Computed values

We ran DFT-PBEsol on the (001) surface of Y3PSb2 (space group I4/mmm) (8.9 Å film) and found that its surface energy per unit area is 0.51 J/m2.

When the (110) surface of MgNbCo2 (space group Fm-3m) (4.2 Å film) is calculated with DFT-r2SCAN, the surface energy per unit area is 2.01 J/m2.

When a (11-20)-oriented surface of NiAuSnSb (space group P3m1, #156) (d_slab = 8.2 Å) is calculated with DFT-HSE06 (remark: doubtful: it includes the strain energy of another functional's geometry), the surface energy per unit area is 0.86 J/m2.

When a (010)-oriented surface of K2CdO2 (space group Pbcn, #60) (d_slab = 9.2 Å) is calculated with PET-OMat-S (machine-learned potential), the surface energy per unit area is 0.53 J/m2.

When a (100)-oriented surface of uranium boron carbide (space group Cmcm, #63) (d_slab = 7.2 Å) is calculated with SG4 (remark: doubtful: it includes the strain energy of another functional's geometry), the surface energy per unit area is 3.04 J/m2.

When the (001) surface of PuSb (space group Fm-3m) (6.2 Å film) is calculated with DFT-HSE06 (remark: doubtful: it includes the strain energy of another functional's geometry), the surface energy per unit area is 0.03 J/m2.

When a (100)-oriented surface of NiCu2Al (space group I-4m2, #119) (d_slab = 7.2 Å) is calculated with DFT-PBEsol, the surface energy per unit area is 1.98 J/m2.

When a (10-10)-oriented surface of Mg3Y3Pd2Au (space group P-62m, #189) (d_slab = 12.9 Å) is calculated with mBEEF (remark: doubtful: it includes the strain energy of another functional's geometry), the surface energy per unit area is 1.19 J/m2.

When a (010)-oriented surface of dirhodium trioxide(II) (d_slab = 10.3 Å) is calculated with r2SCAN+SOC (remark: doubtful: it includes the strain energy of another functional's geometry), the surface energy per unit area is 2.04 J/m2.

We ran DFT-PBEsol on the (010) surface of W3MoN4 (space group Pmn21) (11.4 Å film) and found that its surface energy per unit area is 2.01 J/m2.

We ran DFT-PBEsol on a (11-20)-oriented surface of ordered Mg0.5Zn0.5S (space group P3m1, #156) (d_slab = 3.9 Å) and found that its surface energy per unit area is 0.46 J/m2.

We ran MACE-MPA-0 (machine-learned potential) on a (110)-oriented surface of V3Mo (space group Fm-3m, #225) (d_slab = 6.4 Å) and found that its surface energy per unit area is 2.61 J/m2.

We ran AM05 on a (100)-oriented surface of dicopper tin trisulfide (space group Cmc21, #36) (d_slab = 11.4 Å) (remark: doubtful: it includes the strain energy of another functional's geometry) and found that its surface energy per unit area is 0.28 J/m2.

We ran DFT-PBEsol on a (110)-oriented surface of VCrRuGa (space group F-43m, #216) (d_slab = 8.4 Å) (remark: doubtful) and found that its surface energy per unit area is 2.29 J/m2.

When the (110) surface of Sc2ZrZn (space group P4/mmm) (4.5 Å film) is calculated with DFT-HSE06 (remark: doubtful: it includes the strain energy of another functional's geometry), the surface energy per unit area is 1.24 J/m2.

When a (110)-oriented surface of Rh8Sn (space group I4/mmm, #139) (d_slab = 11.5 Å) is calculated with optPBE-vdW (remark: doubtful: it includes the strain energy of another functional's geometry), the surface energy per unit area is 2.39 J/m2.

When a (10-10)-oriented surface of PtCu4Ga (space group P-3m1, #164) (d_slab = 7.2 Å) is calculated with DFT-r2SCAN, the surface energy per unit area is 1.15 J/m2.

We ran PET-MAD-S 1.6 (machine-learned potential) on the (110) surface of TiRu2Si (space group Fm-3m) (10.5 Å film) and found that its surface energy per unit area is 2.74 J/m2.

When the (110) surface of Au2GaSn2 (space group Cmc21) (8.1 Å film) is calculated with DFT-HSE06 (remark: doubtful: it includes the strain energy of another functional's geometry), the surface energy per unit area is 0.56 J/m2.

When the (001) surface of Au3Ga2Al (space group Pmmn) (15.7 Å film) is calculated with DFT-r2SCAN, the surface energy per unit area is 0.76 J/m2.

Experiment gives the (110) surface of InP (F-43m) a surface energy of 0.86 J/m² (single crystal, (110) face, indentation bend fracture). We ran HSE12s on a (110)-oriented surface of zinc-blende indium monophosphide (space group F-43m, #216) (d_slab = 18.7 Å) (remark: doubtful: it includes the strain energy of another functional's geometry) and found that its surface energy per unit area is 0.71 J/m2.

When a (010)-oriented surface of CuSnBiTe3 (space group P21/m, #11) (d_slab = 8.5 Å) is calculated with DFT-r2SCAN (remark: doubtful: it includes the strain energy of another functional's geometry), the surface energy per unit area is 0.21 J/m2.

We ran DFT (LDA) on a (101)-oriented surface of Zr4AuGe (space group P4/mcc, #124) (d_slab = 6.3 Å) (remark: doubtful: it includes the strain energy of another functional's geometry) and found that its surface energy per unit area is 2.05 J/m2.

When the (010) surface of FePd2Ni6 (space group C2/m) (3.6 Å film) is calculated with EAM (force field), the surface energy per unit area is 1.76 J/m2.